Simulation summary

Q: What does HSE give for SnGeO2 (space group Pc) (+1% biaxial strain in the (010) plane)?
A: The calculated minimum direct energy gap is 2.666 eV and the median photon energy hν for optical transitions is 5.583 eV.

Q: What does MACE-MPA-0 (machine-learned potential) give for tetragonal CrNi6Bi (space group P4/mmm, No. 123)?
A: The mean atomic volume is 12.6 Å³ per atom.